First-principles data

[r2SCAN] rhombohedral ZnAl3 (space group R-3m): absorption of a small sphere in water (400 to 700 nm) = 3.3 μm²/μm³, absorption of a small sphere in water (700 to 1350 nm) = 0.90 μm²/μm³